{"formula": "a-SiO₂ surface at a coverage of 4.1 OH/nm²", "case": "band of the Si-O stretch of OH bonded to Si (mixed with the motion of the slab's own bonds; 2 modes per cell) at the reacting site after the step O-H* + Si(nPr)(OMe)3 → O-Si(nPr)(OMe)2* + MeOH, 1.5 nm² cell", "xc": "r²SCAN+rVV10", "remark": "one small patch, and a learned potential made the glass; the product may have lower forms", "average length of the bonds undergoing the stretching vibration [angstrom]": 1.612, "Cartesian force constant of the bonded pair projected onto the bond axis [eV/Å²]": 28.3}
{"formula": "β-Si3N4(0001) with 6.0 NH2 and 6.0 NH per nm²", "case": "band of the N-H stretch of weakly hydrogen-bonded NH bonded to two Si (one mode per cell) at the reacting site after the step N-MoF5* + N2H4 → N-MoF4(NHNH2)* + HF (earlier: MoF6 binds at N-H and loses F as HF; one surface proton had also moved), 1.5 nm² cell", "xc": "rev-vdW-DF2", "remark": "the product may have lower forms", "average length of the bonds undergoing the stretching vibration [angstrom]": 1.027}